Computed values

Within PBEsol, Ti$_6$CO$_2$ (space group No. 162) is found to have a density of states within about 0.2 eV of the Fermi energy of 0.826 states/eV per atom, a modulus of rigidity (Hill average) of 84.98 GPa, a Young's modulus (Voigt–Reuss–Hill average) of 223.3 GPa, an elastic tensor component C$_{11}$ of 333.0 GPa, an elastic tensor component C$_{12}$ of 140.7 GPa and an elastic tensor component C$_{13}$ of 126.6 GPa.

Within ωB97X, CaAgSb (space group No. 62) (biaxially strained by +0.5% in the (001) plane) is found to have a calculated bandgap of 4.29 eV.